Calculated properties

| crystal | space group | system | theory | remark | result |
|---|---|---|---|---|---|
| Al<sub>2</sub>BiS<sub>4</sub> | P4/nnc, #126 | - | r2SCAN+rVV10 | - | volumetric mass density 3.88 g/cm³; E<sub>hull</sub> (compound itself excluded from the hull) -19 meV/atom; cohesion energy 4.21 eV/atom |
| tetragonal dimolybdenum boride(103) | - | - | r²SCAN | - | workfunction 4.4 eV |
| B<sub>4</sub>TiV(11-24) | P6/mmm, #191 | - | r²SCAN | - | surface energy σ 2.9 J m⁻² |
| AuCu3-type In<sub>3</sub>Y | Pm-3m, #221 | - | r2SCAN+rVV10, Reuss's bound at 300 K | - | B<sub>R</sub> (300 K, r2SCAN) 59.7 GPa |
| Ag<sub>3</sub>Au<sub>3</sub>Li(010) | Cmmm, #65 | - | r²SCAN | - | surface energy σ 1.0 J m⁻² |
| Sc2IrO6 | P42/mnm | - | r²SCAN | - | volumetric mass density 5.98 g/cm³; E<sub>hull</sub> (compound itself excluded from the hull) 47 meV/atom; cohesion energy 6.00 eV/atom |
| GeNi<sub>5</sub>Si | P4/mmm, #123 | - | r²SCAN | - | V/N 11 Å3/atom |
| θ-copper dialuminide | I4/mcm, #140 | - | r²SCAN | - | mean E<sub>vac</sub> for a set of vacancies 1.12 eV |
| Bi<sub>2</sub>Mg<sub>4</sub>O<sub>9</sub> | P-3c1, #165 | - | r²SCAN | - | heat of formation -2.0 eV/atom |
| Gd<sub>2</sub>Ni<sub>2</sub>Zn(011) | Immm, #71 | - | r²SCAN | - | surface energy σ 1.2 J m⁻² |
| orthorhombic magnesium silicon nitride(100) | Pna2<sub>1</sub>, #33 | - | DD-RSH-CAM, as a correction to r2SCAN | - | electron affinity (EA) from the DD-RSH-CAM hybrid functional 0.34 eV; ionisation energy of the most stable surface (DD-RSH-CAM) 6.80 eV |
| CoGe<sub>2</sub>Zr<sub>3</sub> | Pnma, #62 | - | r²SCAN | - | maximum local magnetic moment 0.86 μB; saturation magnetization 0.00 T; modulus of the electron spin polarization P(E<sub>F</sub>) 0.00 %; energy by which FM order is favored over the best competing order -14 meV per magnetic atom |
| C<sub>4</sub>Nb<sub>5</sub>Ti | C2/m, #12 | - | r²SCAN | - | heat of formation -0.7 eV/atom |
| SiTaTi | Fddd, #70 | - | r²SCAN | - | volumetric mass density 9.02 g/cm³; E<sub>hull</sub> (compound itself excluded from the hull) -2 meV/atom; cohesion energy 6.42 eV/atom; density of states at the Fermi energy 0.66 per eV per atom |
| Ge<sub>3</sub>Ni<sub>4</sub>Sn(012) | P2<sub>1</sub>/m, #11 | no spin | r²SCAN | - | surface energy σ 1.2 J m⁻² |
| D022 Pt<sub>3</sub>V | I4/mmm, #139 | - | r²SCAN | - | volumetric mass density 17.92 g/cm³; E<sub>hull</sub> (compound itself excluded from the hull) -17 meV/atom; cohesion energy 5.95 eV/atom; density of states at the Fermi energy 0.72 per eV per atom |
| calcite-type magnesium carbonate | - | - | r2SCAN+rVV10 | - | net spin moment 0.0 μB/atom |
| Ba<sub>4</sub>O<sub>12</sub>Ru<sub>3</sub>Sn | R-3m, #166 | - | HSE | - | computed lowest direct bandgap 1.58 eV |
| Cl<sub>6</sub>K<sub>4</sub>Sn | R-3c, #167 | - | r2SCAN+rVV10 | - | V/N 29 Å3/atom |
| C<sub>5</sub>Nb<sub>5</sub>Ti | Cm, #8 | - | r²SCAN | - | heat of formation -0.8 eV/atom |
| AlFe<sub>2</sub>Ga(011) | Pmmm, #47 | - | r²SCAN | - | surface energy σ 1.5 J m⁻² |
| TiW<sub>4</sub>Zr | F-43m, #216 | - | r²SCAN | - | heat of formation 0.0 eV/atom |
| Cu<sub>3</sub>Ni<sub>3</sub>Sb<sub>8</sub>U<sub>6</sub> | C2, #5 | - | r²SCAN | - | net spin moment 0.8 μB/atom |
| Ru3Ir | P63/mmc | (0001) surface | RPBE | on (0001), O next to Ru, H to Ir | DFT-RPBE H<sub>2</sub>O dissociation barrier starting from the gas-phase molecule 0.62 eV; RPBE activation energy for H<sub>2</sub>O* dissociation 0.80 eV; RPBE transition-state energy for H<sub>2</sub>O dissociation 0.62 eV; DFT-RPBE energy of side-by-side H<sub>2</sub>O dissociation products -0.50 eV |
| MAB phase manganese aluminium boride(010) | Cmmm, #65 | - | r²SCAN | on (010), next to Mn | r2SCAN CH<sub>4</sub>(g) dissociative chemisorption barrier 1.209 eV; CH<sub>4</sub> dissociated-state energy with the fragments next to each other (r2SCAN meta-GGA) 0.84 eV; transition-state energy E<sub>TS</sub> for dissociative adsorption of CH<sub>4</sub> (r²SCAN) 1.21 eV |
| Se<sub>2</sub>TbTl | R-3m, #166 | - | rev-vdW-DF2 | 4f levels left out | computed E<sub>g</sub> 1.1 eV |
| InTeS2 | R-3m | - | r2SCAN+rVV10 | - | V/N 25 Å3/atom |
| Ge3As2Te6 | R-3m | - | r²SCAN | - | net spin moment 0.0 μB/atom |
| MgCdTeSe | R3m | - | the study of doping limits (r2SCAN+rVV10, against HSE06's band edges) | - | n-type doping limit below the conduction band minimum -0.129 eV; E<sub>pin</sub>(p-type) − E<sub>VBM</sub> -0.40 eV |
| BaGe<sub>7</sub>N<sub>10</sub> | Pc, #7 | - | HSE | - | V/N 14 Å3/atom |
| O<sub>7</sub>Pb<sub>2</sub>Y<sub>2</sub>(211) | Fd-3m, #227 | - | HSE06, as a correction to r2SCAN+rVV10 | a learned potential puts a cut that couldn't be used 0.29 J/m² lower | ionization potential from the HSE06 hybrid functional 6.40 eV; HSE06 electron affinity of the most stable surface 4.05 eV |
| Hf<sub>11</sub>N<sub>12</sub> | P-1, #2 | - | r2SCAN, for its lowest face | - | surface energy γ 1.47 J m⁻²; Φ 2.22 eV |